DFT results

Within LDA, In3AgP2Te2 in P-4m2, tetragonal is found to have a B_0 of 59 GPa.
CdZn3Ca2Se2Te4 in C2, monoclinic was studied in vdW-DF2, where its volume per atom equals 35.2 Å^3/atom.
Within r2SCAN, ZnGe4O9 in C2, monoclinic (remark: without LO-TO splitting) is found to have a maximum zone-center phonon frequency (no LO-TO splitting) of 933 cm-1.
Within MACE-MPA-0 (machine-learned potential), MgScNiCu in F-43m is found to have a lowest zone-center optical phonon frequency (negative if imaginary) of 95.74 cm-1.